Computed values

Within AM05, Hf2TiGeO8 (space group Cmm2) (remark: doubtful: it includes the strain energy of another functional's geometry) is found to have an energy of formation of -2.83 eV/atom. Within MACE-MPA-0 (machine-learned potential), BaBO3 (space group P1) (at 1.5 GPa) (remark: doubtful: it relaxed to a cell whose proportions differ from the given one's by over 8%) is found to have a volume of 16.1 Å³/atom. Within PBEsol, La2AgCuSi2 (space group P-6m2) is found to have a volume of 21.8 Å³/atom. AlSb (space group P42/mnm) was studied in LC-ωPBE, where its calculated band gap equals 5.48 eV. In experiments on AlSb (F-43m), the band gap is 1.63 eV (300 K). VMo2S5Se (space group P3m1) (on the lattice of WMo2S5Se) was studied in HSE06+D3(BJ), where its net moment equals 0.11 μB/atom. Within HSE06, ordered Sr0.5Ca0.5Sb2 (space group P-1) (-0.5% isotropic strain within the (001) plane) is found to have a volume of 30.6 Å³/atom. SrMgPO4F (space group C2/c) was studied in PBEsol, where its energy of formation equals -3.03 eV/atom. ZnMnF6 (space group R-3) (constrained to the ZnIrF6 lattice) was studied in r²SCAN, where its mean distance to the nearest neighbour equals 1.844 Å and its mean distance from the Mn site to its 6 nearest neighbours equals 1.817 Å. Within PET-OMAD-S (machine-learned potential), CaLaGa2Si2 (space group P-3m1) is found to have a highest zone-centre vibration of the computed cell of 356.6 cm⁻¹. Hf5S3Se5Te2 (space group P3m1) (+4.5% isotropic strain within the (0001) plane) was studied in rVV10, where its volume equals 27.5 Å³/atom. Within PBEsol, BaZnSi (space group P-6m2) is found to have a lowest optical phonon at the zone centre (negative if imaginary) of 99.44 cm⁻¹. Within PET-OMAD-S (machine-learned potential), ordered GaAs0.75P0.25 (space group P-43m) is found to have an energy of formation of -0.33 eV/atom. ordered SnS0.25Se0.75 (space group Pmmm) was studied in HSE06, where its volume equals 26.4 Å³/atom. LiIO3 (space group P63) (+1.6% biaxial strain in the (0001) plane, other dimensions held) was studied in r²SCAN, where its mean distance to the nearest neighbour equals 1.866 Å, its shortest distance from I to its first shell of neighbours equals 1.813 Å and its longest distance from I to its first shell of neighbours equals 1.813 Å. LiMgTlF4 (space group I4mm) was studied in SevenNet-l3i5 (machine-learned potential), where its volume equals 16.1 Å³/atom. LiF (space group Fm-3m) (-1.6% biaxial strain in the (110) plane) was studied in HSE06, where its calculated smallest direct gap equals 11.63 eV. Experiment gives unstrained LiF (NaCl structure, Fm-3m) a band gap of 13.6 eV. Within r²SCAN, InGaAl2P4 (space group Pmm2) is found to have a lowest optical phonon at the zone centre (negative if imaginary) of 78.32 cm⁻¹, a mean lattice thermal conductivity at 300 K of 32.07 W/(m K) and a mean lattice thermal conductivity at 300 K with a single isotope of each element of 32.38 W/(m K). Within r²SCAN, MgZn3S3Se (space group Amm2) (-3% biaxial strain in the (001) plane, other dimensions held) is found to have a static permittivity of 7.6. BaSrAuGe (space group R3m) was studied in PET-MAD-S 1.6 (machine-learned potential), where its bulk modulus equals 18 GPa. Within PBEsol+DMFT, Ba2RuSnO6 (space group P4/mmm) is found to have a largest lasting moment of a d shell in the paramagnet of 1.156 μB, a largest instantaneous moment of a d shell of 1.832 μB and a mass enhancement of the quasiparticles of 2.429. Within HSE06, Pt6CdAg3 (space group Pm) (+0.75% isotropic strain within the (010) plane) is found to have a density of states within about 0.2 eV of the Fermi level of 0.417 states/eV per atom, an energy relative to the unstrained cell of 1.609 meV/atom and a mean in-plane stress, positive in tension of 2.349 GPa. Ba2LuPO6 (space group Fm-3m) was studied in SevenNet-l3i5+D3(BJ) (machine-learned potential), where its bulk modulus equals 184 GPa. Within HSE06, Cs2YbCl4 (space group I4/mmm) is found to have an energy of formation of -2.32 eV/atom. Cd3MgS2Te2 (space group R3m) was studied in r²SCAN, where its calculated band gap equals 0.59 eV. Within LDA, ZrTi2Pt3Si3 (space group P3m1) (remark: doubtful: it includes the strain energy of another functional's geometry) is found to have an energy of formation of -1.00 eV/atom. NaK2TlBr4 (space group Cmmm) was studied in LDA (remark: doubtful), where its mean electron mass equals 0.44 m_e. Sr2Sc2O5 (space group P4/mmm) was studied in r²SCAN (remark: doubtful), where its hole mass (harmonic mean over directions) equals 1.182 m_e. AuCuGa2O4 (space group P-6m2) was studied in MACE-MPA-0 (machine-learned potential), where its volume equals 12.1 Å³/atom. Mg3Cd2HgSe6 (space group P3m1) was studied in PET-MAD-S 1.6 (machine-learned potential), where its bulk modulus equals 48 GPa. NaLi2BrI2 (space group I4/mmm) (at 4 GPa) was studied in r²SCAN, where its calculated band gap equals 5.32 eV. Within r²SCAN, Ra2LaSbO6 (space group R-3) (-1.5% uniaxial strain parallel to [11-20]) (remark: doubtful; without LO-TO splitting) is found to have a top optical phonon of 727 cm-1. Ti4Mo3Rh (space group Pmmm) was studied in PBEsol, where its bulk modulus equals 195 GPa.